Simulation summary

When the (100) face of Cd$_3$Mg$_2$Te$_5$ (Imm2) (4.6 Å slab) is calculated with DFT-r2SCAN, the E$_{vac}$ − E$_{CBM}$ is 3.10 eV.